Compound; Space group; Functional; ΔE_f [eV per atom]; experiment
BiHg₄Sr₄K₈Sb₃As₄; Pm; r²SCAN+rVV10; -0.73; -
Ta2Zn3Al14Ge; P21/m; DFT (r2SCAN); -0.08; -
BiSb₃Te₆; C2/m; r²SCAN+rVV10; -0.17; -
BaBi₂Si₃O₁₂Te; P2₁3; DFT (r2SCAN); -2.33; -
AlLiP₂S₆; P3̄1c; HSE06+D3; -0.76; -
In₂ZnS₄; I4̄; hybrid DFT (HSE06); -0.77; -
SnInI₃; Pnma; r²SCAN+rVV10; -0.50; -
GaGeSe; R3̄m; r²SCAN+D4; -0.45; -
V₂Mg₇NaO₉F; P4/mmm; DFT (r2SCAN); -2.78; -
W2B; P42/mnm; DFT (r2SCAN); 0.15; W2B (tetragonal C16 CuAl2-type, I4/mcm): formation enthalpy = -65.3 kJ/mol (298 K)
TeO₂; Cmc2₁; r²SCAN+rVV10; -0.94; TeO2 (P41212): formation enthalpy = -1.11 eV/atom (298 K)
LaSiP2F; Pca21; DFT (r2SCAN); -1.80; -
PtScP; Pnma; DFT (r2SCAN); -1.35; -
MnNiO₃; R3c; r²SCAN+U; -1.58; -
RuOsGa2Al2; P4mm; DFT (r2SCAN); -0.48; -
AlMgLiF₆; P321; DFT (r2SCAN); -3.73; -
Zn₂GeSiN₄; P2₁; DFT (r2SCAN); -0.65; -
W₂ScB₄; Immm; DFT (r2SCAN); -0.66; -
BONH₂; P2₁/c; HSE06+D3; -1.19; -
GeOsS; Pmn21; r²SCAN+rVV10; -0.33; -
Sn₄Au₃Cu₃Si₆P₁₂; R3m; hybrid DFT (HSE06); -0.17; -
Ba3Ru2O10; P3; DFT (r2SCAN); -1.85; -
Mg₂BaN₂; P3̄m1; hybrid DFT (HSE06); -0.59; -
As2Se3; R-3m; r²SCAN+rVV10; -0.10; As2Se3 (phase not stated): formation enthalpy = -24.5 kcal/mol (298 K)